First-principles data

crystal  space group  case  theory  doping-optimized n-type power factor at 300 K for a 10 fs scattering time [μW/(cm K²)]  maximum p-type power factor at 300 K (τ = 10 fs) [μW/(cm K²)]
LiTiPdGa  F$\bar{4}$3m  temperature: 300, doping: 20  a relaxation time of 10 fs in r2SCAN with spin-orbit coupling  20.2  47.0
K$_{2}$CuAlP$_{2}$  P4$_{2}$/m  temperature: 300, doping: 20  a relaxation time of 10 fs in r2SCAN  9.3  17.8